We ran DFT (r2SCAN) on ZrO2:Mg (Pca2₁, 3.12% cation-site substitution, 1.56% of O sites vacant for charge balance) (+1% biaxially strained (111) film, disorder represented by a single Zr31MgO63 SQS, concerted polarization flip, polar and spacer layers exchanging roles) (remark: not checked against measurements) and found that its switching barrier is 36.4 meV per formula unit, its energy of the reversed state relative to the start, with the dopants left in place is 15.9 meV per formula unit and its spontaneous polarization (half the charge switched along c) is 44.9 μC/cm².

When HfO2:Sr (Pca2₁, 3.12% cation-site substitution, 1.56% of O sites vacant for charge balance) ((001)-oriented film at -3% biaxial strain, single Hf31SrO63 special quasirandom structure, lowest unconstrained polarization-switching path found for 32 formula units) is calculated with r2SCAN+rVV10 (remark: not checked against measurements; the path passes a structure below both polar states), the switching barrier is 31.1 meV per formula unit.

We ran r2SCAN+rVV10 on wurtzite-type AlN containing Si at 6.25% of cation sites and charge-balancing cation vacancies at 2.08% of cation sites (σ = 0, Al44Si3N48 SQS (one configuration), lowest path found for P reversal of 48 f.u., no constraint on the path) (remark: not checked against measurements) and found that its switching barrier is 69.5 meV per formula unit.

When wurtzite ZnO ((0001) film at -2% biaxial strain, uniform polarization reversal through the layered hexagonal structure) is calculated with RPA@r2SCAN on r2SCAN+rVV10 geometries (remark: not checked against measurements), the switching barrier is 415.8 meV per formula unit.

When orthorhombic Pca2₁ ZrO2 ((001)-oriented film under 0% epitaxial (biaxial) strain, coherent polarization switching through the tetragonal phase) is calculated with r2SCAN+rVV10 (remark: not checked against measurements), the switching barrier is 44.1 meV per formula unit and the spontaneous polarization (half the charge switched along c) is 53.7 μC/cm².

When Ge-doped polar orthorhombic ZrO2 (Pca2₁) with Ge on 6.25% of cation sites ((111)-oriented film at -1% biaxial strain, single Zr30Ge2O64 special quasirandom structure, lowest unconstrained polarization-switching path found for 32 formula units) is calculated with DFT (r2SCAN) (remark: not checked against measurements; the path passes a structure below both polar states), the switching barrier is 1.4 meV per formula unit.

We ran DFT (PBEsol) on Gd,Ti-codoped polar orthorhombic (Pca2_1) Hf0.5Zr0.5O2 with Gd on 6.25% and Ti on 3.12% of the cation sites and compensating vacancies on 1.56% of the O sites (zero stress, single Zr15Hf14Gd2TiO63 SQS cell, homogeneous polarization switching with polar and spacer layers interchanged) (remark: not checked against measurements) and found that its switching barrier is 30.7 meV per formula unit, its energy of the reversed state relative to the start, with the dopants left in place is 8.7 meV per formula unit and its spontaneous polarization (half the charge switched along c) is 48.3 μC/cm².

We ran DFT (PBEsol) on ZrO2:Ba (Pca2₁, 3.12% cation-site substitution, 1.56% of O sites vacant for charge balance) (-3% biaxially strained (001) film, disorder represented by a single Zr31BaO63 SQS, concerted polarization flip, polar and spacer layers exchanging roles) (remark: not checked against measurements) and found that its switching barrier is 64.6 meV per formula unit, its energy of the reversed state relative to the start, with the dopants left in place is 39.1 meV per formula unit and its spontaneous polarization (half the charge switched along c) is 58.9 μC/cm².

We ran HSE06 on r2SCAN+rVV10 geometries on the polar Pca2₁ phase of Hf0.5Zr0.5O2 with 6.25 cat.% Ga and F on 3.12% of anion sites (zero stress, single Hf15Zr15Ga2O62F2 SQS, homogeneous polarization switching via Pbcm, O ions crossing the cation planes) (remark: not checked against measurements) and found that its switching barrier is 165.7 meV per formula unit.

When AlN (wurtzite), B content 12.5% and Y content 12.5% of cation sites (zero stress, single Al36B6Y6N48 SQS, homogeneous polarization switching via the nonpolar h-BN-like phase) is calculated with DFT (LDA) (remark: not checked against measurements), the switching barrier is 259.5 meV per formula unit and the energy of the reversed state relative to the start, with the dopants left in place is -11.9 meV per formula unit.

When Y-substituted wurtzite Al0.83Sc0.17N (12.5% cation-site substitution) (σ = 0, Al34Sc8Y6N48 SQS (one configuration), lowest path found for P reversal of 48 f.u., no constraint on the path) is calculated with DFT (LDA) (remark: not checked against measurements), the switching barrier is 43.8 meV per formula unit.

When Ce-doped polar orthorhombic ZrO2 (Pca2₁) with Ce on 6.25% of cation sites ((001)-oriented film at -1% biaxial strain, single Zr30Ce2O64 special quasirandom structure, lowest unconstrained polarization-switching path found for 32 formula units) is calculated with DFT (PBEsol) (remark: not checked against measurements), the switching barrier is 29.1 meV per formula unit.

When wurtzite AlN with Y on 50% of the cation sites (stress-free, one quasi-random Al24Y24N48 cell, lowest unconstrained path found for polarization reversal in 48 formula units) is calculated with DFT (PBEsol) (remark: not checked against measurements), the switching barrier is 29.7 meV per formula unit.

We ran DFT (LDA) on Be-substituted wurtzite ZnO (8.33% cation-site substitution) (zero stress, single Zn44Be4O48 SQS, homogeneous polarization switching via the nonpolar h-BN-like phase) (remark: not checked against measurements) and found that its switching barrier is 155.4 meV per formula unit, its energy of the reversed state relative to the start, with the dopants left in place is 0.0 meV per formula unit and its spontaneous polarization (half the charge switched along c) is 90.8 μC/cm².

We ran DFT (PBEsol) on the polar Pca2₁ phase of ZrO2 with 3.12 cat.% La and F on 1.56% of anion sites (zero external stress, single Zr31LaO63F SQS cell, concerted ferroelectric switching via tetragonal geometry) (remark: not checked against measurements) and found that its switching barrier is 37.9 meV per formula unit, its energy of the reversed state relative to the start, with the dopants left in place is 1.4 meV per formula unit and its spontaneous polarization (half the charge switched along c) is 51.7 μC/cm².

When AlN (wurtzite), Zn content 33.3% and Ta content 16.7% of cation sites (σ = 0, Al24Zn16Ta8N48 SQS (one configuration), lowest path found for P reversal of 48 f.u., no constraint on the path) is calculated with DFT (PBEsol) (remark: not checked against measurements), the switching barrier is 44.7 meV per formula unit.